BiMoN$_3$ (Ama2) was studied in PET-OMAD-S (machine-learned potential) (remark: without LO-TO splitting), where its top optical phonon equals 849 cm-1.

Pt$_3$AuPd$_2$Cu$_6$ (I4mm) ((100) biaxial strain, ε = +3%) was studied in DFT-r2SCAN (remark: doubtful: the average over energy may be far from the value at the Fermi level itself, and can even change the other way), where its density of states within about 0.4 eV of the Fermi level equals 0.716 states/eV per atom.

Zr5WZn2 (I4/mmm) was studied in DFT-HSE06, where its density of states within about 0.2 eV of the Fermi level equals 0.882 states/eV per atom.

Ag$_5$Pt$_5$Sn$_2$ (Pmmm) was studied in MS-B86bl (remark: doubtful: it includes the strain energy of another functional's geometry), where its energy of formation equals -0.12 eV/atom.

Within SevenNet-l3i5 (machine-learned potential), Mg$_2$CoAl (P6$_3$/mmc) (remark: without LO-TO splitting) is found to have a top optical phonon of 288 cm-1.

LaZnGeI (R$\bar{3}$m) was studied in PET-OMat-S+D3(BJ) (machine-learned potential) (remark: without LO-TO splitting), where its top optical phonon equals 205 cm-1.

Within HSE06+BSE, GdLaO3 (P63/mmc) is found to have a refractive index at 589 nm with excitons of 2.018.

Ni$_2$CuGa (P4/mmm) was studied in SCAN+rVV10, where its energy of formation equals -0.27 eV/atom.

Within MACE-MPA-0 (machine-learned potential), CoInAl$_4$ (Pm) is found to have a bulk modulus of 61 GPa.

Mn$_3$Ag$_4$In (I4/mmm) was studied in DFT-r2SCAN (remark: not the ground state; doubtful: it includes the strain energy of another functional's geometry), where its energy of formation equals 0.05 eV/atom.

Na$_3$BrI$_2$ (P1) (P1 atomic arrangement with 50% mixed pairs) was studied in DFT-PBEsol, where its volume equals 40.5 Å³/atom.

Within DFT-PBEsol, 3R-CaGe2 (R-3m) is found to have a bulk modulus of 55 GPa.

Within rVV10, C$_4$H$_8$N$_2$O$_2$Se (P$\bar{1}$) (at 3 GPa) is found to have a volume of 8.5 Å³/atom.

Within DFT-HSE06, ScPtAu$_2$ (P4/mmm) is found to have a calculated band gap of 0.00 eV.

Sc$_2$CoSnGe (C2/m) was studied in SevenNet-l3i5 (machine-learned potential), where its energy of formation equals -0.66 eV/atom.

CoPtCu$_5$ (Cm) was studied in vdW-DF-cx, where its net moment equals 0.23 μB/atom.